Computed values

At the DFT (PBEsol) level, the (11-20) surface plane of rhombohedral Sn<sub>5</sub>STe<sub>4</sub> (R-3m) (6.6 Å slab) shows a mean distance to the nearest neighbour of 2.792 Å, a distance between the film's outermost nuclei of 4.424 Å and a shortest distance between two atoms of 2.438 Å. According to DFT (PBEsol), the (100) surface plane of tetragonal CaAg<sub>2</sub>GeSi (I4mm) (8.5 Å slab) has a mean distance to the nearest neighbour of 2.565 Å, a distance between the film's outermost nuclei of 6.939 Å and a shortest distance between two atoms of 2.327 Å. At the DFT (r2SCAN) level, the (11-20) surface plane of rhombohedral La<sub>2</sub>IrAg (R-3m) (4.2 Å slab) shows a mean distance to the nearest neighbour of 2.776 Å, a distance between the film's outermost nuclei of 2.888 Å and a shortest distance between two atoms of 2.656 Å. According to DFT (r2SCAN), the (11-20) surface of Ta2VC2 (R-3m) (6.1 Å film) has a mean distance to the nearest neighbour of 2.039 Å, a distance between the film's outermost nuclei of 4.635 Å and a shortest distance between two atoms of 1.989 Å. At the DFT (r2SCAN) level, the (010) surface plane of orthorhombic PtNi<sub>5</sub>Al<sub>6</sub> (Cmmm) (18.5 Å slab) shows a mean distance to the nearest neighbour of 2.466 Å, a distance between the film's outermost nuclei of 16.65 Å and a shortest distance between two atoms of 2.384 Å. According to DFT (r2SCAN), the (110) surface plane of tetragonal ScAuAg (I4mm) (12.4 Å slab) has a mean distance to the nearest neighbour of 2.849 Å, a distance between the film's outermost nuclei of 10.02 Å and a shortest distance between two atoms of 2.806 Å. According to r2SCAN+D3(BJ), a sheet of BiInSb2Te6 (Pm) (1 layer) has a mean distance to the nearest neighbour of 2.994 Å, a height between the outermost atoms of 7.371 Å, a lattice constant a of 4.279 Å and a lattice constant b of 7.406 Å. At the DFT (r2SCAN) level, the (100) surface plane of orthorhombic BaAuGe<sub>2</sub> (Cmcm) (11.8 Å slab) shows a mean distance to the nearest neighbour of 2.787 Å, a distance between the film's outermost nuclei of 9.978 Å and a shortest distance between two atoms of 2.557 Å.